DFT results

[r²SCAN] SnGe4Se4Te in R3m: atomic volume = 25 Å³ per atom
[PBEsol] CsC in Pnma, P substituting for C (6-fold site), 1 in 16: net spin magnetization integrated over the cell = 1 Bohr magnetons, maximum atom-resolved spin moment = 0.217 Bohr magnetons
[HSE06] monoclinic CoPtIr₂Ge₂Si₆ in Pm: calculated energy band gap = 0.0 eV
[r²SCAN] tetragonal Ti₃NbPt₁₂ in P4/mmm, neutral Heᵢ defect, 32-atom host supercell: maximum change in position of a host atom = 0.485 angstrom
[AM05] monoclinic In₂MnZr₂S₆(010) in C2/m, 5.4 Å thick layer (remark: not the ground state): magnetic moment = 0.4 μ_B/atom
[r2SCAN+SOC] hexagonal BaGa₅(101̄0) in P6/mmm, 7.9 Å thick layer: work function Φ = 4.1 eV
[r2SCAN+D3(BJ)] orthorhombic SeS in P2₁2₁2₁, Sb_Se defect (site 2 of 2), substitution level 1/16: unit-cell edge length a = 6.875 angstrom, b = 7.346 angstrom, c-axis lattice parameter = 8.434 angstrom, mean dopant–neighbour distance over the 2 closest atoms = 2.452 angstrom, relative change in volume per atom = 0.685 %
[r2SCAN0] tetragonal Al₇As₅Sb₂ in I4̄m2, P_Sb defect, substitution level 1/4: calculated width of the largest electronic gap close to E_F = 2.412 eV, calculated energy separation between the highest filled and lowest empty states = 2.412 eV
[r²SCAN] monoclinic FrPbSb(110) in C2/m, 8.6 Å thick layer: surface energy per unit area = 0.3 J/m²
[r²SCAN] tetragonal Gd₂Mo₃O₁₂: maximum atom-resolved spin moment = 6.750 Bohr magnetons
[HSE06] tetragonal YAu₂(001) in I4/mmm, 13.4 Å thick layer: work function Φ = 4.6 eV
[HSE06] orthorhombic LaTi₂AlO₆ in Pmc2₁, neutral Va_Al defect, 40-atom host supercell, chemical potentials taken from the elemental phases (remark: doubtful: it includes the strain energy of another functional's geometry): E_f = -1.8 eV